Calculated properties

LuNi2B2C (I4/mmm), at 4 GPa | DFT-PBEsol | DOS within ~0.2 eV of EF 0.484 states/eV per atom